* Ni2Al3 (space group P-3m1), substitutional Ti impurity at the Al site, the lowest of the inequivalent sites: r2SCAN meta-GGA q_Bader(Ti) 1.40 e, atomic magnetic moment of titanium 0 Bohr magnetons, relaxation volume 3.1 Å^3, minimum Ti-Ni distance 2.43 Å, minimum Ti-Al distance 2.90 Å
* pristine anatase TiO2(101), surface Ti atom (bonded to 5 O, and to I of the adsorbate; 0.8 Å below the adsorbate-free surface's top heavy atom) beside reacted SiH2I2 (split into H2ISi (on O and Ti) and I (on Ti)), coverage 0.86 per nm²: r²SCAN on r²SCAN+rVV10 geometries (remark: other products may be lower; less sure, as electrons probably drifted into a level that the hole pulls down) Ti Bader charge (core-hole state, incl. hole charge) 2.04 e
* TaB2 (space group P6/mmm), Ti diffusion via vacancies, on Ta's site, paired with a vacancy of Ta: r2SCAN meta-GGA Bader charge of Ti in the lowest-energy configuration 1.50 e, μ(Ti) in the lowest-energy state 0 Bohr magnetons, defect-induced volume change upon relaxation, lowest-energy state -6.1 Å^3, nearest titanium-boron separation in the lowest-energy state 2.41 Å, nearest titanium-tantalum separation in the lowest-energy state 3.09 Å
* interstitial Ti in amorphous W50Si20N30, relaxed from the largest voids, mean over sites: r2SCAN meta-GGA (remark: a learned potential made the glass) net Bader charge on Ti in the relaxed resting position 1.49 e, volume of the Bader basin of Ti at its resting site 8.7 Å^3, local moment on the Ti atom at its resting site 0 Bohr magnetons, separation of the titanium atom from its closest neighbor in the relaxed state 2.02 Å